Crystal; Space group; Case; Functional; Remark; VBM depth below vacuum [eV]
CsRbAuCl(11-20) slab; R3m, no. 160; 7.2 Å slab; r²SCAN+D3(BJ); -; 4.64
B3 lithium chloride(110) slab; -; 7.7 Å slab; DFT-LDA; -; 7.73
Mg2ZnO3(010) slab; Ama2, no. 40; 7.9 Å slab; HISS; -; 7.31
K3InBr4(100) slab; I4/mmm, no. 139; 13.1 Å slab; GGA-PBEsol; -; 4.48
ZrSnS4; P21/m, no. 11; nanosheet, layer count 1; DFT-LDA; -; 6.70
LaRuSbO6; P312; (11-20) surface, 10.5 Å film; HSE; -; 5.94
PbZnSeTe; P3m1; sheet, 2 layers; HSE06+D3; doubtful; 5.85
KCaClBr2(100) slab; Cmcm, no. 63; 8.4 Å slab; HSE; -; 6.78
K4ZnSb2(10-10) slab; R-3m, no. 166; 8.6 Å slab; r²SCAN+D3(BJ); -; 2.34
InGaAsSb(110) slab; P2221, no. 17; 13.0 Å slab; PBEsol+D3(BJ); -; 4.59
Ga5P4Sb(100) slab; I-4, no. 82; 13.2 Å slab; HSE12s+SOC; -; 5.05
ScTiTaO6(100) slab; P42nm, no. 102; 9.4 Å slab; GAM; -; 7.55
In2GaAlTe4(100) slab; I-42m, no. 121; 12.4 Å slab; r²SCAN; -; 5.33
Mg2Cd3STe4(010) slab; Cm, no. 8; 4.5 Å slab; HISS+SOC; -; 6.38
thallium manganese chloride (TlMnCl3); Pnma, no. 62; (010) slab, 5.6 Å slab; GGA-PBEsol; -; 5.90
Pb4SnS5(100) slab; I4/m, no. 87; 9.3 Å slab; HISS+SOC; doubtful: the cells may differ in a second way, such as a distortion that only some of them made, so their differences needn't come from the stated change; 5.03